IrO2 in P42/mnm, Pd migration by the vacancy mechanism, on Ir's site, paired with a vacancy of Ir; PBEsol on r2SCAN geometries (remark: the same calculation in r2SCAN missed its lab check; a structure wasn't relaxed in its final electronic state); activation energy of diffusion at a fixed vacancy concentration 4.37 eV
TaN in P-62m, Sc migration by the vacancy mechanism, on Ta's site, paired with a vacancy of Ta; DFT-r2SCAN (remark: this method missed its lab check; may not be converged with the cell's size); activation energy of diffusion at a fixed vacancy concentration 4.25 eV
titanium silicon carbide in P63/mmc, vacancy-mediated Mg diffusion, replacing silicon, with a silicon-site vacancy as its partner; optB86b-vdW on r2SCAN geometries (remark: the same calculation in r2SCAN missed its lab check); activation energy of diffusion at a fixed vacancy concentration 1.13 eV
dinickel silicide in Pnma, vacancy-mediated Hf diffusion, substitutional on the Ni site, paired with a Ni vacancy, b < a < c setting; PBEsol on r2SCAN geometries (remark: the same calculation in r2SCAN missed its lab check); activation energy of diffusion at a fixed vacancy concentration 1.48 eV
nickel disilicide in Fm-3m, vacancy-mediated Al diffusion, replacing silicon, with a silicon-site vacancy as its partner; DFT-r2SCAN (remark: this method missed its lab check; an upper bound); activation energy of diffusion at a fixed vacancy concentration 1.48 eV
zirconium carbide in Fm-3m, vacancy-mediated Fe diffusion, replacing carbon, with a carbon-site vacancy as its partner; PBEsol on r2SCAN geometries (remark: the same calculation in r2SCAN missed its lab check); activation energy of diffusion at a fixed vacancy concentration 1.59 eV
Ni2Al3 in P-3m1, vacancy-mediated Sb diffusion, replacing aluminum, with an aluminum-site vacancy as its partner; PBEsol on r2SCAN geometries (remark: the same calculation in r2SCAN missed its lab check; an upper bound); activation energy of diffusion at a fixed vacancy concentration 0.46 eV
vanadium aluminum carbide in P63/mmc, vacancy-mediated Nb diffusion, replacing aluminum, with an aluminum-site vacancy as its partner; DFT-r2SCAN (remark: this method missed its lab check); activation energy of diffusion at a fixed vacancy concentration 1.21 eV
W2C in P-31m, Na migration by the vacancy mechanism, on W's site, paired with a vacancy of W; PBEsol on r2SCAN geometries (remark: the same calculation in r2SCAN missed its lab check); activation energy of diffusion at a fixed vacancy concentration 3.27 eV
RhAl in Pm-3m, Y migration by the vacancy mechanism, on Rh's site, paired with a vacancy of Rh; optB86b-vdW on r2SCAN geometries (remark: the same calculation in r2SCAN missed its lab check; may not be converged with the cell's size; an upper bound); activation energy of diffusion at a fixed vacancy concentration 3.16 eV
scandium trialuminide in Pm-3m, vacancy-mediated Y diffusion, initial configuration Y on Al site plus V(Al), ground-state pair has Y shifted to the Sc site; optB86b-vdW on r2SCAN geometries (remark: the same calculation in r2SCAN missed its lab check); activation energy of diffusion at a fixed vacancy concentration 0.83 eV
molybdenum monocarbide in P-6m2, vacancy-mediated Au diffusion, replacing molybdenum, with a molybdenum-site vacancy as its partner; DFT-r2SCAN (remark: this method missed its lab check); activation energy of diffusion at a fixed vacancy concentration 2.48 eV
titanium carbide in Fm-3m, vacancy-mediated Pd diffusion, replacing carbon, with a carbon-site vacancy as its partner; PBEsol on r2SCAN geometries (remark: the same calculation in r2SCAN missed its lab check); activation energy of diffusion at a fixed vacancy concentration 2.49 eV
MoP in P-6m2, Cr migration by the vacancy mechanism, on Mo's site, paired with a vacancy of Mo; optB86b-vdW on r2SCAN geometries (remark: the same calculation in r2SCAN missed its lab check); activation energy of diffusion at a fixed vacancy concentration 3.91 eV
HfC in Fm-3m, Ru migration by the vacancy mechanism, on Hf's site, paired with a vacancy of Hf; optB86b-vdW on r2SCAN geometries (remark: the same calculation in r2SCAN missed its lab check; a lower path may be missing); activation energy of diffusion at a fixed vacancy concentration 3.21 eV
titanium trialuminide in I4/mmm, vacancy-mediated Os diffusion, initial configuration Os on Al site plus V(Al), ground-state pair has Os shifted to the Ti site; RPBE on r2SCAN geometries (remark: the same calculation in r2SCAN missed its lab check); activation energy of diffusion at a fixed vacancy concentration 0.97 eV